Computed values

crystal, symmetry, method, lower wavelength bound of a waveguide's anomalous-dispersion regime [nm]
BiSiBO₅, "P3₁, no. 144", "MPB, on r2SCAN with the gap of HSE06", 634